Calculated properties

orthorhombic SnAgSc in Amm2, No. 38 by SOGGA → average DOS within approximately ±0.4 eV of the Fermi level 0.573 states/eV per atom
cubic ZnCu4Hf in F-43m, No. 216 by HISS+SOC → compression modulus 137 GPa
Co5Si in Amm2 by MACE-MPA-0 (machine-learned potential) → mean atomic volume 11 Å^3/atom
Ba2SiGe in Amm2 by r²SCAN (remark: doubtful) → electron-phonon resistivity at 300 K 80 micro-ohm cm
tetragonal Bi2Ca5O2 in P4/mmm, No. 123 by MS1 → average electron effective mass 0.19 m0
hexagonal ZnZr5 in P-62m, No. 189 by MACE-MPA-0 (machine-learned potential) → Voigt–Reuss–Hill shear modulus 32.62 GPa, polycrystalline Young's modulus (Hill) 87.60 GPa, C11 127.2 GPa, C12 79.38 GPa, C13 67.10 GPa, C33 155.5 GPa
orthorhombic WTa7 in Cmmm, No. 65 by SevenNet-l3i5 (machine-learned potential) → compression modulus 202 GPa
trigonal ordered W0.75Mo0.25S1.25Se0.75 in P3m1, No. 156, [11-20] axis strained uniaxially by +1.6% by HSE06+D3(BJ) (remark: without LO-TO splitting) → highest-frequency Γ mode without LO–TO splitting 494 1/cm